DFT results

Formula	Symmetry	Functional	Longitudinal sound velocity [km/s]	Transverse speed of sound [km/s]	Debye temperature θD [K]	measured
yttrium iron oxide Y3Fe5O12	Ia-3d	r²SCAN+D4	7.17	3.81	558	longitudinal speed of sound = 7.29 km/s (garnet), transverse speed of sound = 3.886 km/s (garnet, cubic, 293 K, Hill average of single-crystal constants, ultrasonic pulse), Debye temperature = 472 K (garnet, powder, Fe at tetrahedral 24d site, from recoil-free fraction, Mössbauer absorption area)
AlSb	F-43m	DFT (PBEsol)	4.68	2.62	280	longitudinal speed of sound = 4.91 km/s, transverse speed of sound = 2.84 km/s, Debye temperature = 295 K (sphalerite, 300 K)
hexagonal Sc3In	P63/mmc	MS2	5.30	3.13	363	Debye temperature = 343 K (from elastic constants, sound velocity)
V2CAs	P63/mmc	MS2	7.64	4.41	639	Debye temperature = 444 K (211 MAX phase, calorimetric)